Calculated properties

1. half-Heusler CoSbZr: r2SCAN meta-GGA net spin moment 0.00 μB/atom
2. Al2WO6 (P42/mnm): r2SCAN meta-GGA formation enthalpy -2.85 eV atom⁻¹
3. covellite CuS (P63/mmc), (21-30) surface: r2SCAN meta-GGA E_surf 0.52 J/m²
4. Cs2Hg2Sb4SnZn (P3m1): Boltzmann equation in r²SCAN ratio of coherence conductivity κc to total lattice thermal conductivity κL at 300 K (BTE with the r2SCAN functional) 9.34 %, average phonon linewidth-to-frequency ratio at 300 K from the Boltzmann transport equation with r2SCAN 3.72 %
5. B2F7NO (P1): r²SCAN+rVV10 formation enthalpy -2.40 eV atom⁻¹
6. Bi2FO3 (Amm2): r²SCAN+rVV10 formation enthalpy -1.42 eV atom⁻¹
7. NiSbTi (F-43m), (110) face: r²SCAN+rVV10 work function φ 4.41 eV
8. AgBa8P5 (I-4), temperature: 300: Boltzmann equation in r²SCAN+rVV10 average lattice thermal conductivity at 300 K (r2SCAN+rVV10) 1.12 W/m-K, lowest directional κL at 300 K (r2SCAN, phonon BTE) 1.10 W/m-K, max/min LTC anisotropy at 300 K (DFT-r2SCAN + BTE) 1.05, average phonon linewidth-to-frequency ratio at 300 K from the Boltzmann transport equation with r2SCAN 3.30 %, ratio of coherence conductivity κc to total lattice thermal conductivity κL at 300 K (BTE with the r2SCAN functional) 15.00 %